With DFT-r2SCAN, we obtain for In5Sn2Bi [Pbam, orthorhombic] a small-sphere absorption in water over the 400–700 nm range of 8.0 μm²/μm³ and a small-sphere absorption in water over the 700–1350 nm range of 2.2 μm²/μm³.
Calculations on Fe3Sn [I4/mmm, tetragonal] with DFT-r2SCAN yield a small-sphere absorption in water over the 400–700 nm range of 18 μm²/μm³ and a small-sphere absorption in water over the 700–1350 nm range of 6.3 μm²/μm³.
Calculations on Zr2Cu2Sn [Cmmm, orthorhombic] with DFT-r2SCAN yield a small-sphere absorption in water over the 400–700 nm range of 15 μm²/μm³ and a small-sphere absorption in water over the 700–1350 nm range of 5.2 μm²/μm³.
Calculations on Zr3Ni8Pt [R3m, rhombohedral] with DFT-r2SCAN yield a small-sphere absorption in water over the 400–700 nm range of 14 μm²/μm³ and a small-sphere absorption in water over the 700–1350 nm range of 3.2 μm²/μm³.
With DFT-r2SCAN, we obtain for Y2NiPt [Pmc21] a small-sphere absorption in water over the 400–700 nm range of 19 μm²/μm³ and a small-sphere absorption in water over the 700–1350 nm range of 5.4 μm²/μm³.
Calculations on Au7Zn3Ga [C2/m, monoclinic] with DFT-r2SCAN yield a small-sphere absorption in water over the 400–700 nm range of 17 μm²/μm³ and a small-sphere absorption in water over the 700–1350 nm range of 2.5 μm²/μm³.
Calculations on Sc6Mg2N [Fm-3m, cubic] with DFT-r2SCAN yield a small-sphere absorption in water over the 400–700 nm range of 26 μm²/μm³ and a small-sphere absorption in water over the 700–1350 nm range of 6.0 μm²/μm³.
With DFT-r2SCAN, we obtain for Ca2Rh4InGa3 [P-4m2, tetragonal] a small-sphere absorption in water over the 400–700 nm range of 23 μm²/μm³ and a small-sphere absorption in water over the 700–1350 nm range of 5.2 μm²/μm³.